Computed values

## C20H14O2 (space group P-1)
r2SCAN+rVV10 results
distance to the convex hull: 155 meV per atom
cohesive energy of the solid: 5.46 eV/atom
density: 1.48 g cm⁻³

## Au₆Ag₂Pd (space group C2/m)
r²SCAN results
Pd 4d partial density of states at the Fermi level per eV per Pd atom: 0.32
Ag 4d partial density of states at the Fermi level per eV per Ag atom: 0.035
Au 5d partial density of states at the Fermi level per eV per Au atom: 0.080